First-principles data

[PBEsol on HSE06 geometries] Si2N2O in #36, B_{Si}–P_{Si}, charge -1, spin 1/2, about C1 symmetry, nucleus: N with 1 B at 1.59 Å, 1 P at 1.68 Å and 1 Si at 1.74 Å, 1.68 Å from the atom with the most spin (remark: this charge is never the stable one): a_iso(¹⁴N) = 80.4 MHz, ¹⁴N anisotropic hyperfine constant b (A∥ = a + 2b) = 5.63 MHz, ¹⁴N quadrupole coupling constant e²qQ/h = -2.08 MHz, Voronoi spin population of the atom = 0.120 electrons
[r²SCAN ΔSCF on r²SCAN+rVV10 geometries] TaN(100) (cubic, clean, distorted), F atom (bonded to C; one of 2 alike) of intact adsorbed CHF3, surface concentration Γ = 0.65 nm⁻² (remark: not checked against measurements; the thin slab distorts; the surface is metastable, as it has a lower form; the slab is probably too thin, so it may be 0.4 eV off; the hole is probably overscreened in this small cell): F 1s binding energy shift relative to F bonded to C in gas-phase CHF3 (work function of the adsorbate-free surface added) = -1.23 eV, F 1s BE shift due to final-state effects, referenced to F bound to C in CHF3 vapor (WF of the adsorbate-free surface added to the BE) = -1.93 eV